When an In atom (neighbours O at 2.15, 2.15, 2.28, 2.28 and 2.43 Å; nearest metal Zn at 2.98 Å; 1.89 Å from the defect) with the most spin in its sphere at an O vacancy (charge +1; the missing O was bonded to 1 In, 1 Ga and 1 Zn; nearest metals In at 1.9 Å, Zn at 2.1 Å, Ga at 2.3 Å, In at 3.0 Å and In at 3.4 Å) in InGaZnO<sub>4</sub> in the amorphous phase is calculated with HSE06 on r²SCAN geometries (remark: not checked against measurements; a learned potential made the glass; it may ionize in a larger cell; this method's Ga and In couplings were 30 to 70% too small in two measured radicals; the isotropic part lacks core polarization; this form is never the stable one in HSE06), the Fermi contact term for ¹¹⁵In is 3824 MHz, the ¹¹⁵In hyperfine coupling tensor principal component (smallest in magnitude) is 3772 MHz, the ¹¹⁵In hyperfine coupling tensor principal component (intermediate in magnitude) is 3774 MHz and the principal hyperfine parameter A<sub>ii</sub> of ¹¹⁵In (largest in magnitude) is 3928 MHz.